chalcopyrite AgGaS2 (space group #122), biaxial ε∥ = -0.8%, (100) plane | DFT (r2SCAN) | mean electron mass 0.18 electron masses